First-principles data

PBEsol gives strontium magnesium tungstate [P4/mbm, tetragonal] a total-energy difference E − E(ordered I4/m) of 182.5 meV per atom.

RPBE gives Sr2ZrSnO6 [P4/mcc] (remark: doubtful: it includes the strain energy of another functional's geometry) a total-energy difference E − E(ordered I4/m) of 6.961 meV per atom.

LAK gives Sr2HfZrO6 [P4/mcc] (remark: doubtful: it includes the strain energy of another functional's geometry) a total-energy difference E − E(ordered I4/m) of 0.636 meV per atom.

PBE+U predicts that Sr2HfTiO6 [P4/mbm] (remark: doubtful: it includes the strain energy of another functional's geometry) has a total-energy difference E − E(ordered I4/m) of 2.121 meV per atom.